First-principles data

Compound & Case & Theory & Remark & Result \\
\hline
amorphous In-Ga-Zn oxide (In:Ga:Zn = 3:1:1) & Ga atom (bonded to 4 O; 3.25 Å from the defect) at an O vacancy holding one H (charge +1; as H on metal; the missing O was bonded to 3 In; nearest metals In at 2.0 Å, In at 2.1 Å, In at 2.3 Å, Zn at 2.8 Å and Ga at 3.3 Å) & LAK on r2SCAN geometries & such values missed their lab check; a learned potential made the glass; includes a lasting rearrangement of the glass & quadrupole interaction constant C_Q of the ⁷¹Ga nucleus -17.3 MHz \\
amorphous In-Ga-Zn oxide (In:Ga:Zn = 1:3:2) & Ga atom (bonded to 4 O; 3.70 Å from the defect) at an O vacancy (charge 0; the missing O was bonded to 1 In and 2 Zn; nearest metals Zn at 1.8 Å, In at 1.8 Å, Zn at 1.8 Å, In at 3.4 Å and In at 3.4 Å) & DFT-r2SCAN & such values missed their lab check; a learned potential made the glass & quadrupole interaction constant C_Q of the ⁷¹Ga nucleus 26.6 MHz; electric field gradient asymmetry parameter 0.51 \\
amorphous In-Ga-Zn oxide (In:Ga:Zn = 2:1:3) & Ga atom (bonded to 4 O at 1.85 to 1.89 Å), defect-free, quenched sample 3 & DFT-r2SCAN & such values missed their lab check; a learned potential made the glass & quadrupole interaction constant C_Q of the ⁷¹Ga nucleus -16.4 MHz; electric field gradient asymmetry parameter 0.55 \\
non-crystalline Ga-Zn oxide of metal composition Ga:Zn = 1:2 & Ga atom (bonded to 4 O; 3.39 Å from the defect) at an O vacancy (charge 0; the missing O was bonded to 1 Ga and 3 Zn; nearest metals Ga at 1.4 Å, Zn at 2.0 Å, Zn at 2.4 Å, Zn at 2.5 Å and Ga at 3.4 Å) & HSE06 on r2SCAN geometries & such values missed their lab check; a learned potential made the glass; includes a lasting rearrangement of the glass & quadrupole interaction constant C_Q of the ⁷¹Ga nucleus 8.2 MHz \\
a-In–Ga–Zn–O with cation ratio In:Ga:Zn = 5:1:3 & Ga atom (bonded to 4 O; 3.26 Å from the defect) at an O vacancy (charge 0; the missing O was bonded to 2 In, 1 Ga and 1 Zn; nearest metals In at 1.7 Å, In at 1.9 Å, Zn at 2.6 Å, Ga at 3.2 Å and Ga at 3.3 Å) & DFT-r2SCAN & such values missed their lab check; a learned potential made the glass & quadrupole interaction constant C_Q of the ⁷¹Ga nucleus 21.0 MHz; electric field gradient asymmetry parameter 0.75 \\
amorphous In-Ga-Zn oxide (In:Ga:Zn = 1:3:6) & Ga atom (bonded to 4 O at 1.82 to 1.94 Å), defect-free, quenched sample 7 & HSE06 on r2SCAN geometries & such values missed their lab check; a learned potential made the glass & quadrupole interaction constant C_Q of the ⁷¹Ga nucleus 20.2 MHz \\
non-crystalline Ga-Zn oxide of metal composition Ga:Zn = 2:1 & Ga atom (bonded to 4 O; 3.86 Å from the defect) at interstitial H (charge -1; as a hydroxyl; nearest metals Zn at 2.3 Å, Ga at 2.4 Å, Zn at 2.9 Å, Ga at 2.9 Å and Ga at 3.1 Å) & LAK on r2SCAN geometries & such values missed their lab check; a learned potential made the glass; metals trap two of the electrons; includes a lasting rearrangement of the glass; the sign means little, as η is near 1 & quadrupole interaction constant C_Q of the ⁷¹Ga nucleus 14.9 MHz \\
a-In–Ga–Zn–O with cation ratio In:Ga:Zn = 5:1:6 & Ga atom (bonded to 4 O at 1.81 to 1.88 Å), defect-free, quenched sample 6 & DFT-r2SCAN & such values missed their lab check; a learned potential made the glass & quadrupole interaction constant C_Q of the ⁷¹Ga nucleus 10.6 MHz; electric field gradient asymmetry parameter 0.42 \\
non-crystalline In-Ga oxide of metal composition In:Ga = 2:1 & Ga atom (bonded to 4 O; to 5 O without the defect; 3.99 Å from the defect) at an O vacancy holding one H (charge -1; as H on metal; the missing O was bonded to 1 In and 2 Ga; nearest metals Ga at 1.7 Å, Ga at 1.9 Å, In at 1.9 Å, In at 3.2 Å and In at 3.3 Å) & LAK on r2SCAN geometries & such values missed their lab check; a learned potential made the glass; it may ionize in a larger cell; metals trap two of the electrons, and in HSE06 such forms are almost never as stable as charge +1 & quadrupole interaction constant C_Q of the ⁷¹Ga nucleus -15.5 MHz \\
non-crystalline In-Ga oxide of metal composition In:Ga = 1:2 & Ga atom (bonded to 4 O at 1.81 to 1.90 Å) (the lower in coupling of 2 such), defect-free, quenched sample 6 & DFT-r2SCAN & such values missed their lab check; a learned potential made the glass & quadrupole interaction constant C_Q of the ⁷¹Ga nucleus -16.4 MHz; electric field gradient asymmetry parameter 0.74 \\
a-In–Ga–Zn–O with cation ratio In:Ga:Zn = 1:4:1 & Ga atom (bonded to 5 O; to 4 O without the defect; 3.70 Å from the defect) at an O vacancy (charge 0; the missing O was bonded to 3 Ga; nearest metals Ga at 1.5 Å, Ga at 1.6 Å, Ga at 2.6 Å, Ga at 3.5 Å and Zn at 3.5 Å) & LAK on r2SCAN geometries & such values missed their lab check; a learned potential made the glass & quadrupole interaction constant C_Q of the ⁷¹Ga nucleus -32.3 MHz \\
non-crystalline In-Ga oxide of metal composition In:Ga = 1:5 & Ga atom (bonded to 5 O at 1.82 to 2.15 Å), defect-free, quenched sample 4 & DFT-r2SCAN & such values missed their lab check; a learned potential made the glass & quadrupole interaction constant C_Q of the ⁷¹Ga nucleus -25.5 MHz; electric field gradient asymmetry parameter 0.62 \\